DFT results

We ran PBE0-D3(BJ)/SMD//B3LYP-D4 on aqueous-phase scission of the germanium–oxygen bond in GeCl3-OGeH3 (a molecular model for GeO2) by HCl (explicit solvation by 3 extra waters, 1 molar etchant in preassociated form, associative channel, distinct from the lowest channel identified) (remark: this method missed its lab check) and found that its Gibbs energy barrier at 25 °C (largest rise from the reactants or any minimum reached first) is 59.0 kJ/mol.